First-principles data

a-InGaZnO4 (cooling rate 3 K/ps), O atom (bonded to 1 In, 1 Ga and 1 Zn; 2.80 Å from the defect) at an O vacancy holding two H (charge 0; as two H on metals; the missing O was bonded to 1 In, 1 Ga and 2 Zn; nearest metals Ga at 1.9 Å, Zn at 2.2 Å, In at 2.4 Å, Zn at 2.5 Å and Ga at 3.5 Å) by LAK on r2SCAN geometries (remark: such values missed their lab check; a learned potential made the glass) -> quadrupole coupling C_Q of ¹⁷O 4.81 MHz